DFT (PBEsol) predicts that Fe5Pt3Ni2 in P4/mmm has a net magnetization of 1.6 Bohr magnetons per atom.
DFT (PBEsol) gives orthorhombic Hf<sub>3</sub>SnO<sub>8</sub> in Fmm2, No. 42 a formation energy per atom of -3.1 eV atom⁻¹.